First-principles data

crystal & system & theory & remark & dissociation energy at 0 K [eV] \\
\hline
the gas-phase dissociation hmds⁻ → (CH3)2SiNSi(CH3)3 + CH3⁻ & parent molecule: bis(trimethylsilyl)aminyl radical & ωB97M-V//ωB97X-D3(BJ) & not checked against measurements & 4.16 \\
the gas-phase dissociation AlCl2(NCO)⁻ → AlCl(NCO)⁻ + Cl & - & ωB97M-V//ωB97X-D3(BJ) & not checked against measurements & 3.92 \\
reaction LaS⁻(g) → La(g) + S⁻(g) & - & ωB97M-V//ωB97X-D3(BJ) & not checked against measurements; includes a large, rough spin-orbit shift; an atom's spin-orbit lowering may be too small & 4.85 \\
dissociation of YCl3(CO)⁺ into YCl3 and CO⁺ in the gas phase & - & ωB97M-V//ωB97X-D3(BJ) & not checked against measurements & 4.41 \\
H⁻ + VH3 dissociation channel of isolated VH4⁻ & - & ωB97M-V//ωB97X-D3(BJ) & not checked against measurements & 3.41 \\
NiO(OH)⁻(g) → NiO⁻(g) + OH(g) & - & ωB97M-V//ωB97X-D3(BJ) & not checked against measurements; a ground state's spin is unsure & 4.90 \\
cleavage of free AsFCl2⁺ into AsFCl and Cl with the charge retained on the Cl fragment & - & ωB97M-V//ωB97X-D3(BJ) & not checked against measurements & 5.46 \\
gas-phase dissociation SnH(NMe2)2⁻ → SnH(NMe2) + NMe2⁻ & - & ωB97M-V//ωB97X-D3(BJ) & not checked against measurements & 2.57 \\
gas-phase dissociation Zr(CF3)(OMe)3⁺ (rearranged) → Zr(OMe)3 + CF3⁺ & - & ωB97M-V//ωB97X-D3(BJ) & not checked against measurements & 3.63 \\
gas-phase dissociation c-C4H3F5⁻ (much stretched) → C4H2F5 (SMILES FC1[CH]C(F)(F)C1(F)F) + H⁻ & parent molecule: 1,1,2,2,3-pentafluorocyclobutane & ωB97M-V//ωB97X-D3(BJ) & not checked against measurements; the ion is at best metastable & 3.23 \\
gas-phase dissociation In(C5Me5)Me2⁻ (rearranged) → InMe2⁻ + C5Me5 & - & ωB97M-V//ωB97X-D3(BJ) & not checked against measurements & 1.57 \\
gas-phase dissociation CHF=CF⁺ → C2HF⁺ + F & parent molecule: 1,2-difluorovinyl radical & ωB97M-V//ωB97X-D3(BJ) & not checked against measurements; a ground state's spin is unsure & 3.73 \\
cleavage of free WF2⁺ into WF and F with the charge retained on the F fragment & - & ωB97M-V//ωB97X-D3(BJ) & not checked against measurements & 15.28 \\
the gas-phase dissociation Al(SiH3)2⁺ → Al(SiH3)⁺ + SiH3 & - & ωB97M-V//ωB97X-D3(BJ) & not checked against measurements & 2.65 \\
gas-phase dissociation SnCl2(SMe2)⁻ (in loosely held pieces) → SnCl(SMe2)⁻ (as loosely held pieces) + Cl & - & ωB97M-V//ωB97X-D3(BJ) & not checked against measurements & 4.25 \\
the gas-phase dissociation MoO2Cl2(NMe3)⁻ → MoO2Cl(NMe3) + Cl⁻ & - & ωB97M-V//ωB97X-D3(BJ) & not checked against measurements & 1.99 \\
the gas-phase dissociation Rh(OMe)⁺ (rearranged) → Rh + OCH3⁺ (rearranged) & - & ωB97M-V//ωB97X-D3(BJ) & not checked against measurements; a ground state's spin is unsure; an atom's spin-orbit lowering may be too small & 2.83 \\
PdOF⁺ → PdO⁺ + F (gas phase) & - & ωB97M-V//ωB97X-D3(BJ) & not checked against measurements & 1.46 \\
GaBr3(C2H4)⁺ → GaBr2(C2H4)⁺ + Br (gas phase) & - & ωB97M-V//ωB97X-D3(BJ) & not checked against measurements & 0.76 \\
dissociation of ZnCl(NC4H8)⁻ into Zn(NC4H8)⁻ and Cl in the gas phase & ligand: pyrrolidino & ωB97M-V//ωB97X-D3(BJ) & not checked against measurements & 3.77 \\
the gas-phase dissociation GeF2Cl2⁻ → GeFCl2 + F⁻ & - & ωB97M-V//ωB97X-D3(BJ) & not checked against measurements & 3.69 \\
cleavage of free ZrCl2I⁺ into ZrCl2 and I with the charge retained on the I fragment & - & ωB97M-V//ωB97X-D3(BJ) & not checked against measurements; includes a large, rough spin-orbit shift & 6.24 \\
gas-phase reaction In(AsH3)⁻ → In⁻ + AsH3 & - & ωB97M-V//ωB97X-D3(BJ) & not checked against measurements; an atom's spin-orbit lowering may be too small & 0.08 \\
the gas-phase dissociation BF3(OMe2)⁻ (in loosely held pieces) → BF3⁻ + Me2O & - & ωB97M-V//ωB97X-D3(BJ) & not checked against measurements & 2.09 \\